Computed values

compound  space group  system  theory  remark  surface energy σ [J m-2]
MnP-type PdSi  Pnma  (100) surface, 5.5 Å film  WC  doubtful: it includes the strain energy of another functional's geometry  1.85